## Si(001)-2×1 with H background coverage around the reaction site and one Sb atom just beneath that site, reaction Si2H6(g) → SiH3* + SiH3* (dissociative adsorption) at the two atoms of one dimer (bare Si and bare Si), 2.36 nm² surface cell
r2SCAN+rVV10 results
Si-Si distance at the transition state (a bond that the reaction forms, shorter of two): 2.62 Å
Si-Si distance at the transition state (a bond that the reaction forms, longer of two): 2.83 Å
TS bond length of the Si–Si bond that is cleaved: 2.48 Å
lower bound on ν‡ (imaginary mode, absolute value): 225 cm-1